Calculated properties

KTaCl6 (potassium hexachlorotantalate(V)) (space group Pmmn) by r²SCAN+rVV10 => density ρ 3.06 g/cc, cohesive energy of the solid 3.98 eV/atom
LuRhPdBi (space group F-43m) by r²SCAN => density ρ 12.86 g/cc, ΔE vs. competing phases 128 meV per atom, cohesive energy of the solid 4.66 eV/atom, density of states at the Fermi level 0.54 per eV per atom